Simulation summary

With PBEsol, we obtain for ordered AlAs0.5Sb0.5 in P-4m2 (ε_[001] = +1.2%, uniaxial) an energy relative to the unstrained cell of 0.699 meV/atom and a uniaxial stress, positive in tension of 0.750 GPa.